DFT results

compound & symmetry & case & experimental value & method & remark & result \\
\hline
Hg2 Mg1 O6 Zn3 & P3m1 & - & - & PBEsol & - & compression modulus 117 GPa \\
Ag2 Ge1 Hg1 Te4 & I4̄2m & - & - & LDA & without LO-TO splitting & highest optical phonon frequency at Γ 216 cm^-1 \\
Al3 As2 In1 N2 & P3m1 & at 5 GPa & - & PET-MAD-S 1.6 (machine-learned potential) & without LO-TO splitting & highest optical phonon frequency at Γ 734 cm^-1 \\
ordered HgTe₀.₅Se₀.₅ & P4̄m2 & - & - & HSE06 & - & cell volume per atom 32.5 Å^3/atom \\
Co1 Ni3 & C2/m & - & Co1 Ni3 (Fm-3m): saturation moment per atom = 0.9 μB (extrapolated to 0 K and infinite field, magnetic induction) & OFR2 & - & total magnetic moment per atom 0.90 Bohr magnetons per atom \\
Pb3 Se2 Te3 Zn2 & R3m & on the lattice of Hg3Zn2Se2Te3 & - & r²SCAN & without LO-TO splitting & highest optical phonon frequency at Γ 231 cm^-1 \\
Cu2 Hg1 Se2 Te2 Zr1 & Fmm2 & - & - & Hartree-Fock & - & cell volume per atom 32.8 Å^3/atom \\
Ag1 Ru7 & P4/mmm & on the lattice of AgCu7 & - & HSE12 & - & theoretical band-gap energy 0.00 eV \\